Computed values

Crystal  Space group  System  Functional  Remark  Result
NaCuI6  P-1, no. 2  -  DFT-HSE06  -  calculated Eg (direct) 0.929 eV; shear modulus (VRH average) 2.99 GPa; VRH Young's modulus 7.57 GPa; Poisson's ratio (Hill) 0.263; longitudinal sound velocity vl (polycrystalline) 1.544 km/s; vt (polycrystal) 0.875 km/s
C2N4O4S3  C2/c, no. 15  at 4.5 GPa  HSE06+D3  -  calculated Eg (direct) 2.414 eV; directional harmonic mean hole mass ⟨1/mh*⟩⁻¹ 1.870 m0
LiH3N3C3Se3Cl  R3m, no. 160  -  DFT (LDA)  -  calculated Eg (direct) 1.100 eV
Zn8SeTe7  R3m, no. 160  -  DFT-r2SCAN  -  calculated Eg (direct) 1.228 eV
MgZn3Po4  P-43m, no. 215  -  revM11  -  calculated Eg (direct) 4.208 eV
BaPbAl4S8  P422, no. 89  -3% biaxial strain in the (100) plane  DFT-HSE06  -  calculated Eg (direct) 4.254 eV; E(ε) − E(0) 13.49 meV per atom; mean in-plane stress (negative in compression) -2.971 GPa
POF  P2_1, no. 4  +3.6% uniaxial strain along [001]  HSE06+D3  doubtful: the cell may not be fully relaxed  calculated Eg (direct) 5.703 eV; directional harmonic mean hole mass ⟨1/mh*⟩⁻¹ 1.252 m0
Ga2Te3  P61  -  GW (G0W0@r²SCAN)  -  calculated Eg (direct) 1.694 eV